Ni₂AgSb [No. 225]
functional: HSE06
lowest optical phonon at the zone centre (negative if imaginary): 143.4 cm⁻¹

Ba2Au [P-3m1], +4.5% shear strain between [11-20] and [0001]
functional: PET-OMat-S (machine-learned potential)
lowest optical phonon at the zone centre (negative if imaginary): 55.58 cm⁻¹